First-principles data

Calculations on gallium at the tantalum position in γ′-TaCo3 (1 in 8) with hybrid DFT (HSE06) yield a DOS within ~0.4 eV of EF of 0.285 states/eV per atom.